DFT results

Within mBEEF, In₃GaN₄ [P4̄3m] is found to have a computed Eg^dir of 0.267 eV.
ZnAlAsSe [R3m] (-0.5% biaxial strain in the (0001) plane) was studied in evGW0@PBEsol, where its computed Eg^dir equals 2.554 eV.
Within HSE06, ZrTiNb₂N₄ [Pmmm] is found to have a density of states within about 0.2 eV of the Fermi energy of 0.384 states/eV per atom.
Within r2SCAN, AuLi4 [I4/mmm] is found to have a lowest zone-centre optic mode frequency (negative when imaginary) of 141.9 1/cm.